First-principles data

Calculations on the (11-20) rhombohedral Mg5S3Se2 surface (space group R3m) (6.2 Å film) with PET-OMat-S (machine-learned potential) yield a surface energy σ of 0.5 J/m².